α-quartz SiO2 (P3221), Mg on Si's site next to a vacancy of O, charge +1, spin 1/2, about C1 symmetry, nucleus: Si with 4 O at 1.59 to 1.67 Å, 1.67 Å from the atom with the most spin
functional: DD-PBE0 on HSE06 geometries
remark: HSE06, which gave the structure, may spread the hole too far; the isotropic part lacks core polarization
²⁹Si isotropic hyperfine coupling constant: 34.9 MHz
A_dip(²⁹Si) (A∥ = A_iso + 2A_dip): -0.81 MHz

sinoite (Si₂N₂O), C replacing N next to C replacing N (C_N–C_N), charge +1, spin 1/2, about C1 symmetry, nucleus: Si with 1 O at 1.61 Å, 2 N at 1.72 Å and 1 C at 1.87 Å, 1.87 Å from the atom with the most spin
functional: PBEsol on HSE06 geometries
remark: this charge is never the stable one; the isotropic part lacks core polarization
²⁹Si isotropic hyperfine coupling constant: 17.5 MHz
A_dip(²⁹Si) (A∥ = A_iso + 2A_dip): 0.46 MHz

4H-SiC (P6₃mc), Ti replacing Si next to a C monovacancy (Ti_Si–V_C), 4H polytype, charge -1, spin 1/2, on the hexagonal site of C and the quasi-cubic site of Si, about Cs symmetry, nucleus: Si with 4 C at 1.88 to 1.89 Å, 5.18 Å from the atom with the most spin, mean of 2 alike
functional: DD-PBE0 on HSE06 geometries
remark: the isotropic part lacks core polarization
²⁹Si isotropic hyperfine coupling constant: -28.9 MHz
A_dip(²⁹Si) (A∥ = A_iso + 2A_dip): -3.18 MHz

diamond cubic Si (Fd-3m), B on Si's site next to a vacancy of Si, charge 0, spin 1/2, about Cs symmetry, nucleus: Si with 4 Si at 2.36 Å, 5.89 Å from the atom with the most spin
functional: r2SCAN on HSE06 geometries
remark: the isotropic part lacks core polarization
²⁹Si isotropic hyperfine coupling constant: -12.8 MHz
A_dip(²⁹Si) (A∥ = A_iso + 2A_dip): -1.52 MHz

m-HfO₂, N replacing O next to Si replacing Hf (N_O–Si_Hf), charge 0, spin 1/2, on the O site with 4 Hf at a mean 2.20 Å, about C1 symmetry, nucleus: Si with 3 O at 1.65 to 1.71 Å and 1 N at 1.77 Å, part of the defect, 1.77 Å from the atom with the most spin
functional: DFT-HSE06
remark: this charge is never the stable one; the isotropic part lacks core polarization
²⁹Si isotropic hyperfine coupling constant: 40.0 MHz
A_dip(²⁹Si) (A∥ = A_iso + 2A_dip): 0.94 MHz

β-Si3N4 (P63/m), Si on N's site, charge +2, spin 1/2, on the N site with 3 Si at a mean 1.73 Å, about C1 symmetry, nucleus: Si with 3 N at 1.68 to 1.70 Å and 1 Si at 2.33 Å, 2.33 Å from the atom with the most spin
functional: DD-PBE0 on HSE06 geometries
remark: the isotropic part lacks core polarization
²⁹Si isotropic hyperfine coupling constant: -69.1 MHz
A_dip(²⁹Si) (A∥ = A_iso + 2A_dip): -19.5 MHz

zinc blende SiGe, interstitial B atom (Bᵢ), an ordered alloy, charge 0, spin 1/2, about Cs symmetry, nucleus: Si with 1 B at 1.96 Å and 3 Ge at 2.38 to 2.47 Å, 2.92 Å from the atom with the most spin
functional: DD-PBE0 on HSE06 geometries
remark: this charge is never the stable one; the isotropic part lacks core polarization
²⁹Si isotropic hyperfine coupling constant: -59.8 MHz
A_dip(²⁹Si) (A∥ = A_iso + 2A_dip): -0.40 MHz